Task: estimate the r²SCAN+rVV10 result for spinel CdIn$_{2}$S$_{4}$.
Answer: calculated E$_{g}$ 1.80 eV
Measurements on it find a band gap of 2.3 eV (spinel).